## ordered W0.5Mo0.5O3 in Amm2, neutral fluorine interstitial defect, cell size N_atoms = 32
GGA-PBE results
cell spin magnetic moment: 1.001 μ_B
maximum local spin moment: 0.426 μ_B

## Sn2PbGe5Te2Se6 in Cm
rVV10 results
calculated electronic band gap: 0.67 eV

## PdPt2Ni in Pmmm
MACE-MPA-0 (machine-learned potential) results
V/N: 14.5 Å³ per atom

## ordered Hf0.5Ti0.5S2 (010) in Pc, 18.6 Å slab
GGA-PBE results
surface energy γ: 0.76 J m-2

## ordered In0.4Ga0.2Al0.4As in Cm, arsenic-site silicon (next to 1 Al and 3 In), 1 in every 15 substituted
GGA-PBE results
remark: doubtful
cell spin magnetic moment: 0.100 μ_B
maximum local spin moment: 0.008 μ_B

## cubic barium chloride, neutral copper interstitial defect, cell size N_atoms = 24
GGA-PBE results
maximum atomic displacement in the host lattice: 0.083 Å

## ordered AlP0.2As0.6Sb0.2 (010) in Cm, 8.1 Å slab
r²SCAN results
surface energy γ: 0.80 J m-2

## CuGaSTe (11-20) in R3m, 6.0 Å slab
GGA-PBEsol results
mean NN distance: 2.319 Å
film thickness measured between the outermost atomic centers: 4.487 Å
minimum interatomic distance: 2.207 Å

## PtNiSi in I-4m2
GGA-PBE results
minimum optical phonon frequency ω_min at the Γ point (imaginary modes negative): 194.7 1/cm

## SnPt2SSe5 in Cm
PBE+D3(BJ) results
mean interlayer distance: 5.190 Å

## LaRuSi in P4/nmm, ruthenium-site copper, 1 in every 8 substituted
SCAN results
D(E) averaged from about 0.4 eV below to about 0.4 eV above E_F: 0.573 states/eV per atom

## As4P3I3 in Cm, two-dimensional (2D) nanosheet, 4-layer slab
PBE+D3(BJ) results
mean NN distance: 2.560 Å
separation of the outermost nuclei along the surface normal: 29.05 Å
mean interlayer distance: 7.675 Å

## AgCuS in Pnma, Cl substituting for S, 1 in 8
GGA-PBEsol results
substitution energy: 0.60 eV

## Ge7C in P-43m
rSCAN results
formation energy per atom: 0.31 eV per atom

## Sr4Nb2TiPbO12 in P4/mmm
MS2 results
remark: doubtful: it includes the strain energy of another functional's geometry
formation energy per atom: -2.79 eV per atom

## cinnabar-type mercury selenide (10-10) in P3121, 13.5 Å slab
LDA results
VBM depth below vacuum: 5.84 eV
expt.: HgSe (F-43m): ionisation energy 5.8 eV (photoelectric threshold)

## ZrGeSi4N8 in Pm
GFN1-xTB (tight binding) results
remark: doubtful
electron effective mass m*: 3.40 m₀

## Mg3Au, (0001)-oriented slab, approx. thickness 8 Å, Hg instead of the outermost Mg
GGA-PBEsol results
electron work function: 4.29 eV

## Hf2Ti2NbN5 (010) in Imm2, 4.4 Å slab
GGA-PBE results
D(E) averaged from about 0.2 eV below to about 0.2 eV above E_F: 0.528 states/eV per atom

## 4H-germanium (0001), H-capped slab of thickness 13.3 Å
GGA-PBE results
remark: doubtful: the gap is so narrow that the bands may be crossed or inverted
calculated minimum direct band gap: 0.125 eV

## WMoB4 in R3m
r²SCAN results
D(E) averaged from about 0.4 eV below to about 0.4 eV above E_F: 0.264 states/eV per atom

## alpha-molybdenum disilicide (001) in I4/mmm, 15.7 Å slab
LDA (VWN) results
remark: doubtful: it includes the strain energy of another functional's geometry
surface energy γ: 2.63 J m-2

## Cu4TiP2As2 in P4/mmm, neutral vacancy on the phosphorus sublattice (8-fold site), relative to the pure elements, supercell of 36 atoms
GGA-PBEsol results
energy of formation: 0.33 eV

## cubic gallium arsenide, neutral vacancy on the gallium sublattice, Ga-rich limit, 32-atom supercell
LDA results
remark: doubtful: it includes the strain energy of another functional's geometry
energy of formation: 3.69 eV